First-principles data

Compound  Space group  Case  Method  Remark  Average outward breathing displacement of the defect's nearest neighbours [Å]  Largest displacement of a host atom [Å]
SrAu$_{11}$Cu  P$\bar{1}$  neutral Au vacancy (next to 8 Au and 2 Cu), 26-atom cell  r2SCAN  -  -0.129  0.214
Ti$_2$NbAl$_9$  I4/mmm  neutral Ti vacancy, 48-atom cell  r2SCAN  -  -0.007  0.120
Ir$_3$Ni  P4/mmm  neutral Ni vacancy, 32-atom cell  r2SCAN  -  -0.022  0.025
Li$_5$PS  P4/mmm  neutral P vacancy, 56-atom cell  r2SCAN  -  0.108  0.239
Fe5Al2Si  Fmmm  neutral Si-on-Fe antisite (14-fold site), 32-atom cell  PBEsol  -  0.022  0.152
Sr$_4$BiTe$_2$Br  I4/mmm  neutral Br vacancy, 32-atom cell  r2SCAN  -  0.010  0.015
La$_4$Pt$_3$Zn  Pmm2  neutral Pt vacancy (site 1 of 3), 32-atom cell  r2SCAN  -  0.046  0.107
YCd$_2$BiO$_6$  R3  neutral Cd vacancy (site 2 of 2), 30-atom cell  r2SCAN  -  0.116  0.143
TiNbCo$_4$Al$_2$  P$\bar{4}$m2  neutral Al antisite on the Ti site, 32-atom cell  r2SCAN  -  -0.008  0.044
TaMoSe$_2$Te$_2$  P3m1  neutral Mo vacancy (next to 6 Te), 36-atom cell  rVV10  -  -0.066  0.080
Ag$_{15}$In$_4$Bi  P4/mmm  neutral Ag vacancy (site 2 of 6), 40-atom cell  r2SCAN  -  -0.039  0.105
W2MoSe2Te4  P-6m2  neutral Mo-on-W antisite, 36-atom cell  r2SCAN+rVV10  -  -0.003  0.007
Ga$_2$B$_3$P$_5$  Imm2  neutral B vacancy (site 2 of 2), 30-atom cell  r2SCAN  -  -0.060  0.316
PdCuSn$_4$  Fmmm  neutral Pd antisite on the Cu site, 24-atom cell  r2SCAN  -  0.026  0.164
Ti3CrN4  R-3m  neutral Cr vacancy, 32-atom cell  PBEsol  -  0.070  0.080
Pb$_8$SSe$_7$  Pmmm  neutral Pb vacancy (site 4 of 4), 32-atom cell  r2SCAN  -  0.076  0.183
BaPt$_2$As$_2$  I4/mmm  neutral As antisite on the Pt site (4-fold site), 30-atom cell  r2SCAN  -  0.263  0.310
Pd15AuIn4  P4/mmm  neutral In-on-Pd antisite (site 1 of 6), 40-atom cell  r2SCAN  -  0.012  0.036
LaAl4  I4/mmm  neutral Al vacancy (5-fold site), 25-atom cell  r2SCAN  -  -0.218  0.278
Rh3Zn  P63/mmc  neutral Zn vacancy, 24-atom cell  r2SCAN  -  -0.042  0.059
Cd8SSeTe6  Cm  neutral Te vacancy (site 5 of 6), 32-atom cell  r2SCAN  -  -0.352  0.852
InGa$_4$AsSb$_4$  Cm  neutral Ga vacancy (site 2 of 4), 30-atom cell  r2SCAN  -  -0.300  0.580
BaCaMn$_2$O$_5$  P4/mmm  neutral Mn vacancy, 36-atom cell  r2SCAN  not the ground state  0.219  0.318
Zr$_8$C$_3$N$_4$  C2/m  neutral Zr vacancy (next to 3 C and 3 N), 30-atom cell  r2SCAN  -  0.091  0.117
Ba3Ti2PbO9  Amm2  neutral Pb-on-Ba antisite (site 1 of 2), 30-atom cell  PBEsol  -  0.008  0.299
spinel CdRh$_2$O$_4$  -  neutral Rh vacancy, 28-atom cell  r2SCAN  -  0.238  0.324
Fe$_5$Ni$_3$B$_4$  Amm2  neutral Fe vacancy (site 4 of 4), 36-atom cell  r2SCAN  -  -0.046  0.173
Ca$_2$Pd$_2$Cu  Immm  neutral Pd vacancy, 30-atom cell  r2SCAN  -  0.000  0.034
tetragonal PdO  P42/mmc  neutral Pd vacancy, 32-atom cell  r2SCAN  -  0.033  0.066
AgCu$_4$In  F$\bar{4}$3m  neutral Ag antisite on the Cu site, 24-atom cell  r2SCAN  -  0.076  0.088
Ir$_2$ZnGa  Fm$\bar{3}$m  neutral Ir vacancy, 32-atom cell  r2SCAN  -  -0.081  0.112
Tl$_3$AsSe$_3$  R3m  neutral As antisite on the Se site, 28-atom cell  r2SCAN  -  -0.012  0.102